First-principles data

1. C14H28N2O12Zn (P-1): r2SCAN+rVV10 field gradient Vzz (N) -7.35 ×10²¹ V/m², field gradient's asymmetry (N) 0.21, quadrupole coupling size (N) 3.63 MHz, highest NQR line (N) 2.92 MHz, field gradient Vzz (Zn) 4.76 ×10²¹ V/m², field gradient's asymmetry (Zn) 0.44
2. cerium gadolinium arsenide (CeGdAs) (I4/mmm): DFT-r2SCAN unscreened plasma energy of free electrons 3.07 eV, least unscreened plasma energy over polarisations 1.34 eV, lowest plasmon 13.53 eV, sunlight absorbed by an opaque piece 49 %, daylight through a 10 nm film 33 %, width of hyperbolic range 0.00 eV
3. IrTe2S6 (C2/m): r2SCAN+rVV10 band centre from the Fermi level (filled shells, S 3p) -3.29 eV
4. La5Ge2Si (I4/mcm): DFT-r2SCAN elastic constant (C11) 96.7 GPa, elastic constant (C12) 39.2 GPa, elastic constant (C13) 35.7 GPa, elastic constant (C33) 65.4 GPa, elastic constant (C44) 28.5 GPa, elastic constant (C66) 28.9 GPa
5. Cs2ThPo3 (C2/m): r2SCAN+rVV10 field gradient Vzz (Th) -2.10 ×10²¹ V/m², field gradient's asymmetry (Th) 0.38, quadrupole coupling size (Th) 158 MHz, highest NQR line (Th) 46.2 MHz
6. MnRh3Al2 intermetallic (P-3m1): DFT-r2SCAN quadrupole coupling size (Al) 0.778 MHz, highest NQR line (Al) 0.234 MHz
7. lead manganese sulfide (Pb4MnS5) (I4): r2SCAN+rVV10 formation energy -0.72 eV per atom
8. Y6C2N (C2/m): r2SCAN+rVV10 elastic constant (C46) 18.4 GPa